Task: estimate the LDA result for ordered Al0.75Ga0.25As0.5Sb0.5 (#156).
Answer: energy of mixing from Ga2AsSb and Al2AsSb in the P3m1 structure 2.948 meV/atom